First-principles data

scandium titanium indium oxide (Sc2TiInO) (P4/mmm, tetragonal), point defect Sn_Ti, site fraction 1/6 / DFT-PBEsol (remark: doubtful: two programs disagree under PBEsol) / density of states within about 0.4 eV of the Fermi energy: 0.775 states/eV per atom / maximum site-projected spin moment: 0.751 μB
titanium telluride (Ti2Te3) (R-3, rhombohedral) / DFT-HSE06 / density of states within about 0.4 eV of the Fermi energy: 0.472 states/eV per atom
CaMg14Hf (P-6m2), neutral Mg vacancy (next to 12 Mg), 32-atom cell / BEEF-vdW / density of states within about 0.4 eV of the Fermi energy: 0.574 states/eV per atom
vanadium zinc nitride (V2ZnN) (R-3m, rhombohedral), point defect v_Zn (q = 0), 28-atom host supercell / HSE12s / density of states within about 0.4 eV of the Fermi energy: 0.450 states/eV per atom
intermetallic PdCu4In (F-43m, cubic), point defect Ga_In, site fraction 1/4 / DFT-r2SCAN / density of states within about 0.4 eV of the Fermi energy: 0.350 states/eV per atom
NbW3S6Se2 (Imm2, orthorhombic), point defect V_W (q = 0) (next to 3 S and 3 Se), 24-atom host supercell / rVV10 / density of states within about 0.4 eV of the Fermi energy: 0.419 states/eV per atom
intermetallic Mn3Al4 (I4/mmm, tetragonal), point defect V_Mn (q = 0) (8-fold site), 35-atom host supercell / SOGGA / density of states within about 0.4 eV of the Fermi energy: 0.638 states/eV per atom / DOS spin polarization near E_F: -24.82 % / total spin magnetic moment of the cell: 2.684 μB / maximum site-projected spin moment: 1.273 μB
Sc6Co3AsP2 (C2, monoclinic) / vdW-DF3-opt2 / density of states within about 0.4 eV of the Fermi energy: 0.707 states/eV per atom / ΔE_mix vs. Amm2 Sc2CoAs and Amm2 Sc2CoP: 2.791 meV per atom